DFT results

| crystal | system | theory | N↑ − N↓ in the atom's Voronoi cell [electrons] |
|---|---|---|---|
| c-Si | B(Si)-In(Si) complex, charge -1, spin 1/2, about C3v symmetry, nucleus: Si with 4 Si at 2.36 to 2.39 Å, 3.54 Å from the atom with the most spin, mean of 3 alike | DD-PBE0 on HSE06 geometries | 0.044 |